Calculated properties

Calculations on the D023 Al3Zr(114) / 7.7 Cl atoms per nm² / D023 Al3Zr(114) junction (written from bottom to top, close-packed rows parallel, upper lead a twin of the lower) with PBEsol + Landauer transport (remark: the same calculation in r2SCAN missed its lab check on sharp joins of pure metals; an idealized interface; a lower structure may exist) yield a Sharvin-corrected specific resistance of 7.22 fΩ m², a ⟨R⟩, average electron reflection probability of 73.6 % and a conductance per area from the Landauer formula of 0.1019 ×10¹⁵ S/m².

Calculations on the reaction InCl3* + NMe3(g) → InCl3(NMe3)* at a top In atom (originally bonded to 5 O) on bare (111) facet of bixbyite-structured In2O3 (1.78 nm² surface cell) with r2SCAN+rVV10 (remark: not checked against measurements; a state may be metastable; the last uptake includes an O atom's return to its site) yield a ΔE of ligand uptake of -0.89 eV.

Calculations on the H-Ti pair (H_i–Ti_Hf) in monoclinic hafnium(IV) oxide (charge +1, C1 symmetry, local vibrational mode: the 2nd highest of 2, a bend or wag of H across its bond to O) with RPBE at r2SCAN's lattice yield a wave number within the harmonic approximation of 975 cm^-1.

Calculations on Sn replacing Cu at the (211) twin in θ CuAl2 (A = 0.74 nm² per solute) with DFT-r2SCAN (remark: not checked against measurements; a lower, rearranged form isn't counted) yield a solute-induced change in the work of separation per solute atom in the Rice-Wang model, lowest-energy site on either fracture surface (negative = embrittling) of -2.32 eV, a ΔW_sep per unit area with the solute on its preferred fracture surface, at the most stable site of -0.50 J m-2 and a surface segregation energy from a substitutional site in bulk CuAl2, solute at its most stable site on either fracture surface (negative if bound) of -2.69 eV.

Calculations on a Zn atom (bonded to 4 O at 1.89 to 2.14 Å) in a-InGaZnO4 (low density, 4.75 g/cc) (non-defective cell, melt-quench realization 8) with HSE06 on r2SCAN geometries (remark: such values missed their lab check; a learned potential made the glass) yield a ⁶⁷Zn quadrupolar coupling constant C_Q of 30.9 MHz.

With DFT-r2SCAN, we obtain for In2O3 (Ia-3) with Al on 3.12% of the In sites (9.5×10²⁰ cm⁻³) (periodic array of neutral dopants, site beside 6 O, at the undoped r2SCAN lattice, site symmetry -3) (remark: not checked against measurements; another form is close in energy, and other methods may prefer it) an average bond length around Al of 1.986 Å, a displacement Δr of Al relative to the host lattice site of 0.00 Å, a mean nearest-neighbour distance at the substitution site in the pristine host of 2.183 Å, an average linear lattice expansion if the cell were free to relax of -0.387 %, a dopant lattice expansion coefficient β = (Δa/a)/N of -4.05 Å3 and a calculated band gap change due to dopant-induced lattice strain alone of 0.066 eV.

Calculations on loss of one F atom from adsorbed SiFN(CH3)2 to the surface, forming SiN(CH3)2* and F*, on Si-terminated MoSi2(112) in the tetragonal phase with rev-vdW-DF2 (remark: this method missed its lab check; the surface itself rearranges) yield a forward activation barrier from the adsorbed reactant of 0.97 eV.

Calculations on Pt(MeCp)Me3 adsorbed on Si(100)-(2×1), with one H on each dimer atom (coverage 0.85 per nm², intact) with ωB97M-V//r2SCAN+rVV10 (remark: not checked against measurements) yield a binding energy to the surface (negative if bound) of -0.65 eV.

Calculations on an isolated neutral C–W atom pair (collision: head-on, energy: CM frame, electronic state: lowest found) with scalar-relativistic PBE0 (remark: not checked against measurements) yield a distance of closest approach at 300 eV of 0.639 Å, a distance of closest approach at 1000 eV of 0.4387 Å and a distance of closest approach at 3000 eV of 0.2916 Å.

Calculations on LaIn3 [Pm-3m] (after r2SCAN structural relaxation) with LAK + Boltzmann transport with a constant mean free path (remark: the same calculation in r2SCAN missed its lab check; the mean Hall coefficient's sign depends on the scattering that is assumed) yield an apparent carrier concentration from the magnitude of the mean Hall coefficient at 295 K of 8.96 ×10²² cm⁻³ and a 295 K Hall mobility per nm of MFP of 0.562 cm²/(V s).

Calculations on an O atom (bonded to 1 Ga and 2 Zn; 3.30 Å from the defect) at interstitial H (charge -1; as a hydroxyl; nearest metals Zn at 2.2 Å, Zn at 2.4 Å, Zn at 2.4 Å, Ga at 2.6 Å and In at 2.9 Å) in a-InGaZnO (In:Ga:Zn = 1:1:4) with HSE06 on r2SCAN geometries (remark: such values missed their lab check; a learned potential made the glass; it may ionize in a larger cell; metals trap two of the electrons, and in HSE06 such forms are almost never as stable as charge +1; the sign means little, as η is near 1) yield an electric quadrupole coupling constant C_Q of the O-17 nucleus of 4.03 MHz.

Calculations on a B dopant on a Si site (BSi) in alpha-quartz silicon(IV) oxide [P3221] (total magnetic moment 2 μB for q = +1 and 1 μB for q = 0, metastable configuration at q = +1) with HISS (remark: the same atoms are lower as another defect; the carrier changes its orbital on the way; a real capture probably passes through an excited state; from an extrapolated curve; such barriers missed their lab check, and real ones can be far lower) yield a classical hole trapping barrier from configuration-coordinate potential energy curves, defect charge 0 before capture of 0.25 eV and a Marcus hole-capture barrier, q = 0 of 0.24 eV.

Calculations on polar orthorhombic (Pca21) Hf0.5Zr0.5O2 with La on 6.25% of the cation sites and compensating vacancies on 1.56% of the O sites ((111) film at -2% biaxial strain, one quasi-random Hf15Zr15La2O63 cell, uniform polarization reversal with oxygen crossing the cation planes, through Pbcm) with HSE06 on r2SCAN+rVV10 geometries (remark: not checked against measurements) yield a ferroelectric switching barrier of 152.0 meV per formula unit.

Calculations on a Ga atom (bonded to 5 O at 1.90 to 1.97 Å) in amorphous In-Ga-Zn oxide (In:Ga:Zn = 2:2:1) (defect-free, quenched sample 3) with LAK on r2SCAN geometries (remark: such values missed their lab check; a learned potential made the glass) yield a gallium-71 quadrupolar coupling C_Q of 13.7 MHz.

Calculations on one H2O molecule in amorphous-phase Ga2O3 (most favorable site in one cell, center to nearest glass atom 1.92 Å before insertion, shortest contact after insertion 1.38 Å for H–O) with r2SCAN+rVV10 (remark: not checked against measurements; a learned potential made the glass; for the intact gas, which may also react with the glass) yield a solution energy (relative to the free gas, negative if bound) of -1.01 eV and a zero-point energy correction to the solution energy of 0.07 eV.

With RPBE//rev-vdW-DF2, we obtain for the elementary step RuH2* + * → RuH* + H* on Ru(0001) (remark: this method puts whole depositions too far uphill) a reaction energy relative to isolated adsorbed species, without coadsorbate interactions of -0.15 eV.

Calculations on [Ru(H2O)6]^3+ + C2H2N3^- <=> [Ru(C2H3N3)(OH)(H2O)4]^2+ + H2O (aqueous) (ligand, in any protonation state: 1,2,4-triazole) with ωB97M-V/SMD//B3LYP-D4 with no outer waters (remark: this method missed its lab check; the method's mean absolute error on like measurements is 8.1 log units) yield a common logarithm of the equilibrium binding constant at 25 °C of 28.8 and a standard Gibbs free energy of reaction at 25 °C of -164.2 kJ/mol.

With r2SCAN + Boltzmann transport with a constant mean free path, we obtain for PdBi [P63/mmc] (after r2SCAN structural relaxation) (remark: not checked against measurements) a Δρ⊥/ρ0 (orbital, averaged over three axes, Bλ = 100 T·nm) of 0.83 %, a Δρ⊥/ρ0 (orbital, averaged over three axes, Bλ = 1000 T·nm) of 26 %, a longitudinal orbital MR (three-axis average, field × mean free path = 100 T nm) of 0.39 % and a longitudinal orbital MR (three-axis average, field × mean free path = 1000 T nm) of 12 %.

With rev-vdW-DF2, we obtain for one niobium atom incorporated on the cobalt sublattice of CoSi2 at 0.7 Å below the silicon-terminated (111) face (remark: this method missed its lab check on pure metals; the thin clean slab is slightly more stable with its upper planes slid) a substitution energy ΔE_sub (Nb source: solid Nb, Co sink: bulk ferromagnetic Co) of 1.34 eV and a ΔE_seg (this site minus the equivalent site at 3.8 Å depth) of -0.75 eV.

With rev-vdW-DF2, we obtain for Rh(CH2CHCH2)3 adsorbed on Rh(111) precovered with 1.9 CH2CHCH2 per nm² (1.57 nm² cell) a shortest interfacial C–Rh bond, adsorbate C to surface Rh of 2.15 Å, a shortest interfacial H–Rh bond, adsorbate H to surface Rh of 1.96 Å, a maximum Rh-C bond length within the adsorbate of 2.23 Å and a longest intra-adsorbate C-C bond length of 1.47 Å.

With harmonic transition-state theory on RPBE//rev-vdW-DF2, we obtain for the reaction Hf(N(CH3)2)(NH)* → Hf(N(CH3)2)* + NH* on Hf/N-terminated HfN(100) (remark: the program warned about an electronic state) a log10 of the forward rate coefficient in s⁻¹ at 200 °C of -12.7, a log10 of the forward rate coefficient in s⁻¹ at 300 °C of -8.2, a log10 of the forward rate coefficient in s⁻¹ at 400 °C of -5.1 and a log10 of the reverse rate constant in s⁻¹ at 300 °C, per site at unit coverages of 9.7.

Calculations on the equilibrium in water between reactants [Ag(NH3)(H2O)]⁺ + NH3 and products [Ag(NH3)2]⁺ + H2O with r2SCAN-D4/SMD//B3LYP-D4 with 12 explicit outer waters (remark: the same calculation in ωB97M-V/SMD missed its lab check; the method's mean absolute error on like measurements is 1.9 log units) yield a common logarithm of the equilibrium binding constant at 25 °C of 3.0.

With HSE06 on r2SCAN+rVV10 geometries, we obtain for TiO2 in the α-PbO2 structure with 3 Ti replaced by Si in a cell of 8 formula units (single quasirandom supercell with P1 symmetry at zero stress) (remark: not checked against measurements; the α-PbO2-type cell's phonons weren't tested) a calculated bandgap energy of 3.97 eV.

With PBEsol ΔSCF on r2SCAN+rVV10 geometries, we obtain for a Cl atom (bonded to Ti of the surface) of the adsorbed product of the step SiMe3Cl → SiMe3* + Cl* on TiN(100) (clean surface) (adsorption density 0.86 nm⁻²) (remark: its lab check passed, but had no case like this; the product may have lower forms) a Cl 2p3/2 binding energy (referenced to the Fermi level, calibrated to one measured line) of 198.18 eV.

With r2SCAN on r2SCAN+rVV10 geometries, we obtain for a surface Ru atom (bonded to 6 Al and 4 Ru, and to N of the adsorbate; 0.3 Å above the adsorbate-free surface's top heavy atom; one of 2 alike) beside intact adsorbed ZrCp(NMe2)3 on RuAl(110) (clean surface) (adsorption density 1.00 nm⁻²) a ground-state partial charge on Ru from Bader analysis of -1.56 e and a final-state Bader charge of Ru, including the core-hole charge of -1.42 e.

With transition-state theory on rev-vdW-DF2//r2SCAN+rVV10, we obtain for the reaction N-H* + Ru(EtCp)(dmpd) → N-Ru(dmpd)* + EtCpH (Ru(EtCp)(dmpd) = (2,4-dimethylpentadienyl)(ethylcyclopentadienyl)ruthenium) at a full inhibitor layer of acetylacetone (enol) (bound by Hacac + NH2* → C5H7O2* + NH3; 3.4 per nm²) on amorphous Si3N4 surface with 4.3 NH2 nm⁻² and 4.3 NH nm⁻² (10 Pa gas pressure, 1.16 nm² cell) (remark: not checked against measurements; from a constrained structure, not a true saddle; its edge-sharing tetrahedra may be unusually reactive; one patch of a glass that a learned potential made; the final products' energy is unknown; the slab has a lower form; with estimated vibrations) a common logarithm of the net per-site reaction rate in s⁻¹ at 150 °C, competition from other reactions ignored of -106.6, a common logarithm of the net per-site reaction rate in s⁻¹ at 250 °C, competition from other reactions ignored of -86.7 and a common logarithm of the net per-site reaction rate in s⁻¹ at 350 °C, competition from other reactions ignored of -73.2.

Calculations on an O atom (bonded to 2 Ga and 2 Zn at 1.81 to 2.32 Å) in amorphous In-Ga-Zn oxide (In:Ga:Zn = 1:2:1) (defect-free, quenched sample 2) with DFT-r2SCAN (remark: such values missed their lab check; a learned potential made the glass) yield an electric quadrupole coupling constant C_Q of the O-17 nucleus of 4.01 MHz and a η (EFG) of 0.71.

Calculations on the gas-phase reaction SiHMe3 + HF → SiMe3F + H2 with transition-state theory on ωB97M(2)//PBE0-D3(BJ) (remark: not checked against measurements; the barrier from the reactants' complex may be much higher) yield a base-10 logarithm of the per-molecule reaction rate in s⁻¹ at 200 °C and p(co-reactant) = 100 Pa of -10.2, a base-10 logarithm of the per-molecule reaction rate in s⁻¹ at 300 °C and p(co-reactant) = 100 Pa of -7.9 and a base-10 logarithm of the per-molecule reaction rate in s⁻¹ at 400 °C and p(co-reactant) = 100 Pa of -6.2.

With rev-vdW-DF2, we obtain for Ta(NH2)Cp(CO) adsorbed on N-terminated ε-TaN(10-11) a longest intra-adsorbate C-C bond length of 1.43 Å, an intramolecular C–O bond length of the adsorbed species of 1.35 Å and an intramolecular Ta–N bond length of the adsorbed species of 2.21 Å.

Calculations on monoclinic P21/c ZrO2 with 6.25% cation-site Mn doping and 3.12% of O sites vacant for charge compensation (σ = 0, single SQS configuration, Zr30Mn2O62) with DFT (LDA) (remark: not checked against measurements) yield a mean high-frequency relative permittivity of 5.34.

With RPBE//rev-vdW-DF2, we obtain for the reaction MoOF3* → MoOF2* + F* on Mo(321) (remark: the top lies below the separated reactants or products) a forward activation barrier from the adsorbed reactant of -0.08 eV.

With r2SCAN ΔSCF on r2SCAN+rVV10 geometries, we obtain for a Cl atom (bonded to P of the surface) of reacted Cl2 (split into Cl (on In) and Cl (on P)) on InP(110) (clean surface) (adsorption density 0.68 nm⁻²) (remark: not checked against measurements; other products may be lower) a Cl 2p3/2 binding energy shift relative to Cl bonded to Cl in gas-phase Cl2 of -3.60 eV, an initial-state term of ΔEB(Cl 2p3/2) relative to Cl bonded to Cl in gaseous Cl2 of -0.85 eV and a final-state term of the Cl 2p3/2 CLS (ref. Cl bound to Cl in gas-phase Cl2) of -2.75 eV.